Simulation summary

Q: What does r2SCAN+rVV10 give for monoclinic C8H7N3 (#14)?
A: The mean Bader basin volume (C) is 9.5 Å³, the mean Bader basin volume (H) is 5.2 Å³ and the mean Bader basin volume (N) is 16.9 Å³.

Task: estimate the DFT (r2SCAN) result for Ba2BiScTi2O9 (Cmmm).
Answer: mean Bader basin volume (Ba) 20.7 Å³, mean Bader basin volume (Bi) 18.4 Å³, mean Bader basin volume (Sc) 7.7 Å³, mean Bader basin volume (Ti) 6.8 Å³ and mean Bader basin volume (O) 12.4 Å³

Task: estimate the DFT (r2SCAN) result for tetragonal Sc3RuGa2 (#123).
Answer: mean Bader basin volume (Sc) 11.3 Å³, mean Bader basin volume (Ru) 24.4 Å³ and mean Bader basin volume (Ga) 24.4 Å³

Task: estimate the r2SCAN+rVV10 result for triclinic C17H12ClN3O5 (#2).
Answer: mean Bader basin volume (C) 9.5 Å³, mean Bader basin volume (H) 5.5 Å³, mean Bader basin volume (O) 16.1 Å³, mean Bader basin volume (N) 13.1 Å³ and mean Bader basin volume (Cl) 29.9 Å³

Task: estimate the DFT (r2SCAN) result for NaCmNb4O12 (I4/mmm).
Answer: mean Bader basin volume (Na) 8.4 Å³, mean Bader basin volume (Cm) 16.4 Å³, mean Bader basin volume (Nb) 8.9 Å³ and mean Bader basin volume (O) 14.6 Å³

Q: What does DFT (r2SCAN) give for tetragonal YZrCu4 (#123)?
A: The mean Bader basin volume (Y) is 15.2 Å³, the mean Bader basin volume (Zr) is 14.7 Å³ and the mean Bader basin volume (Cu) is 17.0 Å³.

Q: What does DFT (r2SCAN) give for MoSi (P213)?
A: The mean Bader basin volume (Mo) is 14.7 Å³ and the mean Bader basin volume (Si) is 13.9 Å³.

Task: estimate the DFT (r2SCAN) result for Zr2Pd9Ga (P4/mmm).
Answer: mean Bader basin volume (Zr) 12.3 Å³, mean Bader basin volume (Pd) 16.6 Å³ and mean Bader basin volume (Ga) 12.5 Å³

Task: estimate the DFT (r2SCAN) result for orthorhombic HfTa2Nb (#71).
Answer: mean Bader basin volume (Hf) 16.1 Å³, mean Bader basin volume (Ta) 20.4 Å³ and mean Bader basin volume (Nb) 18.8 Å³

Q: What does DFT (r2SCAN) give for tetragonal Pu2Pt4GaSi3 (#115)?
A: The mean Bader basin volume (Pu) is 19.9 Å³, the mean Bader basin volume (Pt) is 22.5 Å³, the mean Bader basin volume (Ga) is 12.5 Å³ and the mean Bader basin volume (Si) is 11.9 Å³.

Task: estimate the DFT (r2SCAN) result for Gd3TaO7 (C2221).
Answer: mean Bader basin volume (Gd) 14.6 Å³, mean Bader basin volume (Ta) 9.0 Å³ and mean Bader basin volume (O) 14.1 Å³

Q: What does DFT (r2SCAN) give for EuAl3CmO7 (Cmm2)?
A: The mean Bader basin volume (Eu) is 18.4 Å³, the mean Bader basin volume (Al) is 3.5 Å³, the mean Bader basin volume (Cm) is 17.7 Å³ and the mean Bader basin volume (O) is 16.0 Å³.

Task: estimate the DFT (r2SCAN) result for Ca8Ni2Zn (Cm).
Answer: mean Bader basin volume (Ca) 20.5 Å³, mean Bader basin volume (Ni) 56.4 Å³ and mean Bader basin volume (Zn) 58.8 Å³

Task: estimate the DFT (r2SCAN) result for triclinic Cu13Au2 (#2).
Answer: mean Bader basin volume (Cu) 11.5 Å³ and mean Bader basin volume (Au) 17.6 Å³

Task: estimate the r2SCAN+rVV10 result for orthorhombic Rb5SmO4 (#59).
Answer: mean Bader basin volume (Rb) 27.6 Å³, mean Bader basin volume (Sm) 20.6 Å³ and mean Bader basin volume (O) 21.5 Å³

Task: estimate the DFT (r2SCAN) result for tetragonal Pd5AgZn4 (#123).
Answer: mean Bader basin volume (Pd) 16.6 Å³, mean Bader basin volume (Ag) 16.1 Å³ and mean Bader basin volume (Zn) 11.1 Å³

Q: What does DFT (r2SCAN) give for MgAg5Sb (P4/mmm)?
A: The mean Bader basin volume (Mg) is 6.2 Å³, the mean Bader basin volume (Ag) is 21.2 Å³ and the mean Bader basin volume (Sb) is 27.1 Å³.

Task: estimate the DFT (r2SCAN) result for orthorhombic Sc3IrGe2 (#62).
Answer: mean Bader basin volume (Sc) 11.9 Å³, mean Bader basin volume (Ir) 25.6 Å³ and mean Bader basin volume (Ge) 27.5 Å³

Q: What does r2SCAN+rVV10 give for orthorhombic Ba2UTiTe7 (#62)?
A: The mean Bader basin volume (Ba) is 27.9 Å³, the mean Bader basin volume (U) is 22.0 Å³, the mean Bader basin volume (Ti) is 11.4 Å³ and the mean Bader basin volume (Te) is 39.6 Å³.

Q: What does r2SCAN+U give for trigonal NiInPuO6 (#163)?
A: The mean Bader basin volume (Ni) is 8.6 Å³, the mean Bader basin volume (In) is 11.8 Å³, the mean Bader basin volume (Pu) is 12.8 Å³ and the mean Bader basin volume (O) is 12.7 Å³.

Q: What does DFT (r2SCAN) give for NbNi9Sb2 (P4/mmm)?
A: The mean Bader basin volume (Nb) is 12.2 Å³, the mean Bader basin volume (Ni) is 11.6 Å³ and the mean Bader basin volume (Sb) is 16.6 Å³.

Q: What does r2SCAN+rVV10 give for rhombohedral Zn3In2Te6 (#146)?
A: The mean Bader basin volume (Zn) is 17.3 Å³, the mean Bader basin volume (In) is 23.9 Å³ and the mean Bader basin volume (Te) is 41.2 Å³.

Q: What does r2SCAN+rVV10 give for rhombohedral NH4(HF)3F (#161)?
A: The mean Bader basin volume (N) is 14.5 Å³, the mean Bader basin volume (H) is 1.8 Å³ and the mean Bader basin volume (F) is 17.4 Å³.

Q: What does r2SCAN+U give for Rb3AgNi2F9 (C2/m)?
A: The mean Bader basin volume (Rb) is 22.3 Å³, the mean Bader basin volume (Ag) is 14.6 Å³, the mean Bader basin volume (Ni) is 8.6 Å³ and the mean Bader basin volume (F) is 13.2 Å³.